Task: estimate the PBE0 result for a neutral missing oxygen atom (v_O) in Cu2 O8 Sr5 [I4/mmm] (periodic cell with 45 atoms) (remark: doubtful: a hybrid seldom loses a moment, so this one has probably kept a false state from its start).
Answer: calculated widest gap near the Fermi level 1.758 eV, calculated gap between filled and empty levels 1.758 eV, net spin moment of the cell 0.000 μB and largest spin moment on one atom 0.665 μB

Task: estimate the rev-vdW-DF2 result for B4 N3 P1 [Imm2].
Answer: mean electron mass 0.46 m_e

Task: estimate the r2SCAN+D3(BJ) result for TiSnS2Se2 [P3m1].
Answer: lattice constant a 3.625 Å and lattice constant c 24.09 Å

Task: estimate the HSE06 result for the (010) surface of BaWN3 [C2/m] (5.8 Å film).
Answer: calculated band gap 1.39 eV

Q: What does PBEsol give for Y3Sc3RhSi2 [P-62m]?
A: The energy of formation is -0.69 eV/atom.

Q: What does r2SCAN give for Ag1 Sn1 [I4/m]?
A: The volume is 22.5 Å³/atom.

Q: What does r2SCAN give for ε-FeSi-type nickel monosilicide(001) surface (11.2 Å thick film)?
A: The mean distance to the nearest neighbour is 2.309 Å, the distance between the film's outermost nuclei is 9.859 Å and the shortest distance between two atoms is 2.251 Å.

Q: What does PBEsol give for a (110)-oriented film of dimanganese arsenide (film thickness ~8 Å) (remark: doubtful)?
A: The net moment is 0.29 μB/atom.